* homogeneous gas reaction in which Mo(CH2CHCHCH2)2 oxidatively adds NH3 to afford MoH(CH2CHCHCH2)2(NH2): ωB97X-D3(BJ) internuclear distance R(N-H) of the ruptured bond in the reaction product 2.85 Å, MBO of the broken N–H bond in the product 0.00, product Mo-N bond length (bond formed by the reaction) 1.97 Å, BO_Mayer(Mo–N) of the new bond in the product 1.13, product Mo-H bond length (bond formed by the reaction) 1.68 Å, BO_Mayer(Mo–H) of the new bond in the product 0.86
* gas-phase oxidative addition Mo(EtCp)2 + NH3 → MoH(EtCp)2(NH2): ωB97X-D3(BJ) internuclear distance R(N-H) of the ruptured bond in the reaction product 2.37 Å, MBO of the broken N–H bond in the product 0.00, product Mo-N bond length (bond formed by the reaction) 2.08 Å, BO_Mayer(Mo–N) of the new bond in the product 0.92, product Mo-H bond length (bond formed by the reaction) 1.66 Å, BO_Mayer(Mo–H) of the new bond in the product 0.83